[r2SCAN+rVV10] monoclinic GdBi₇MnGe₇Te₂₀ [Cm] (remark: the magnetic order is undecided): largest atomic moment = 7.07 μB, magnetisation = 0.12 T, lead of parallel spins over the best other order = 0.0 meV per magnetic atom